Computed values

Formula	Symmetry	System	Theory	Result
Ba₂SrTi₃O₉	Cmmm	at 20 GPa	PBEsol	maximum distance from Ti to its first-shell neighbors 1.936 Å; volume change -8.601 %
Hf2ZrTiO8	C222	+1.5% biaxial strain in the (001) plane	PBEsol	maximum distance from Ti to its first-shell neighbors 2.052 Å; relative change in the (001) interplanar spacing -1.831 %
B27 titanium monosilicide	-	+1.6% uniaxial strain parallel to [001]	PBEsol	maximum distance from Ti to its first-shell neighbors 2.755 Å; average transverse strain -0.336 %
Pb₃ZrTi₂O₉	Pmm2	-	PBEsol	maximum distance from Ti to its first-shell neighbors 2.014 Å